Calculated properties

Within r2SCAN, HfVFe (space group Imma) is found to have a Hf spin moment magnitude (with SOC) of 0.17 μB, a V spin moment magnitude (with SOC) of 0.95 μB, a Fe spin moment magnitude (with SOC) of 2.05 μB and a net spin magnetic moment including spin–orbit interaction of 0.48 μB per formula unit.
K₃AgPu₂Se₆ (space group C2/m) was studied in r2SCAN+rVV10, where its Pu spin moment magnitude (with SOC) equals 3.97 μB.